Calculated properties

PBEsol+DMFT at 600 K, paramagnetic run on CaFeO3 [R-3c], double counting: following, kelvin: 600 finished: gap of the paramagnet by DMFT = 0.0 eV, paramagnet's largest lasting local moment along one axis by DMFT = 3.7 μB, largest instantaneous local moment along one axis by DMFT = 3.90 μB
PBEsol+DMFT at 600 K, paramagnetic run on CoO6RuSr2 [C2/m, monoclinic], double counting: following, kelvin: 600 finished: gap of the paramagnet by DMFT = 0.6 eV, paramagnet's largest lasting local moment along one axis by DMFT = 3.6 μB, largest instantaneous local moment along one axis by DMFT = 3.69 μB
PBEsol+DMFT at 600 K, paramagnetic run on CrMnO6Sr2 [Fm-3m, cubic], double counting: following, kelvin: 600 finished: gap of the paramagnet by DMFT = 0.0 eV, paramagnet's largest lasting local moment along one axis by DMFT = 2.8 μB, largest instantaneous local moment along one axis by DMFT = 3.06 μB
PBEsol+DMFT at 600 K, paramagnetic run on CuNa2NiO4 [C2/m, monoclinic], double counting: following, kelvin: 600 finished: gap of the paramagnet by DMFT = 0.3 eV, paramagnet's largest lasting local moment along one axis by DMFT = 1.0 μB, largest instantaneous local moment along one axis by DMFT = 1.34 μB